First-principles data

crystal  case  method  remark  Arrhenius activation energy of the reaction from the adsorbed state (250 °C) [eV]  log10 of the rate constant of the reaction from the adsorbed state in s⁻¹ (250 °C)  log10 of the reverse rate constant in s⁻¹ (250 °C)  log10 of the reaction probability per collision (250 °C)
a-SiO2 with a surface OH coverage of 4.1 per nm²  reaction [C4H7O2]* + Mo(CO)6 → [C4H7O2]Mo(CO)5* + CO at a full inhibitor layer of butanoic acid (bound by nPrCOOH + OH* → C4H7O2* + H2O; 3.4 per nm²), less one molecule per cell,, 1.45 nm² cell, gas at 10 Pa  transition-state theory on rev-vdW-DF2//r2SCAN+rVV10  not checked against measurements; a higher saddle may lie on the way; an unconfirmed saddle; one patch of a glass that a learned potential made; the slab has a lower form; with estimated vibrations  1.27  0.9  10.8  -10.6